r²SCAN predicts that Ir₂VTa₅ (P-4m2, #115) has a mean Bader charge on tantalum atoms of 0.77 e, a mean Bader charge on vanadium atoms of 0.84 e and a mean Bader charge on iridium atoms of -2.35 e.
r²SCAN gives Co₁₁TiY (Imm2, #44) a mean Bader charge on yttrium atoms of 1.68 e, a mean Bader charge on titanium atoms of 1.35 e and a mean Bader charge on cobalt atoms of -0.28 e.
r²SCAN gives AgBaNaH₄ (P3m1, #156) a mean Bader charge on sodium atoms of 0.83 e, a mean Bader charge on barium atoms of 1.45 e, a mean Bader charge on silver atoms of -0.06 e and a mean Bader charge on hydrogen atoms of -0.56 e.
r²SCAN gives Sc4RuIn3 (P4/mmm) a mean Bader charge on scandium atoms of 1.37 e, a mean Bader charge on ruthenium atoms of -1.93 e and a mean Bader charge on indium atoms of -1.19 e.